Calculated properties

Crystal & Symmetry & Case & Functional & Result \\
\hline
ruthenium monosilicide & Pm$\bar{3}$m, No. 221 & Cd$_{Ru}$ defect & r²SCAN & Bader charge on Cd 0.23 e; μ(Cd) 0 μB; V$_{rel}$ 9.3 Å³; closest Cd-Si contact 2.64 Å; closest Cd-Ru contact 2.92 Å \\
IrAl & Pm$\bar{3}$m, No. 221 & vacancy-assisted cadmium migration, on Ir's site, paired with a vacancy of Ir & r²SCAN & net Bader charge of the Cd atom in the transition state -0.30 e; transition-state cadmium magnetic moment 0 μB; defect relaxation volume in the saddle-point configuration 10.0 Å³; minimum Cd-Al distance at the transition state 2.66 Å; minimum Cd-Ir distance at the transition state 2.83 Å \\
titanium mononitride & Fm$\bar{3}$m, No. 225 & Cd$_{i}$ diffusion & r²SCAN & net Bader charge of the Cd atom in the transition state 0.74 e; transition-state cadmium magnetic moment 0 μB; defect relaxation volume in the saddle-point configuration 29.2 Å³; minimum Cd-N distance at the transition state 2.01 Å; minimum Cd-Ti distance at the transition state 2.30 Å \\
Ta4N5 & I4/m & Cd on N's site, the lowest of the inequivalent sites & r²SCAN & Bader charge on Cd 0.50 e; μ(Cd) 0 μB; V$_{rel}$ 7.9 Å³; closest Cd-N contact 2.31 Å; closest Cd-Ta contact 2.79 Å \\
cadmium(II) telluride & - & Na$_{Cd}$ defect, charge -1, atom: Cd with 4 Te at 2.79 to 2.86 Å, 4.7 Å from the defect & r²SCAN & ground-state partial charge on cadmium from Bader analysis 0.60 e; change in Cd Bader charge relative to the perfect crystal -0.01 e \\
titanium silicocarbide & P6$_3$/mmc, No. 194 & Cd$_{Ti}$ defect, the lowest of the inequivalent sites & r²SCAN & Bader charge on Cd 0.52 e; μ(Cd) 0 μB; V$_{rel}$ 6.8 Å³; closest Cd-C contact 2.40 Å; closest Cd-Si contact 2.75 Å; closest Cd-Ti contact 3.10 Å \\
Ni$_2$Al$_3$ & P$\bar{3}$m1, No. 164 & Cd$_{Al}$ defect, the lowest of the inequivalent sites & r²SCAN & Bader charge on Cd -0.20 e; μ(Cd) 0 μB; V$_{rel}$ 6.0 Å³; closest Cd-Ni contact 2.52 Å; closest Cd-Al contact 2.73 Å \\
trimolybdenum silicide & Pm$\bar{3}$n, No. 223 & Cd$_{Mo}$ defect & r²SCAN & Bader charge on Cd 0.06 e; μ(Cd) 0 μB; V$_{rel}$ 5.4 Å³; closest Cd-Mo contact 2.55 Å; closest Cd-Si contact 2.76 Å \\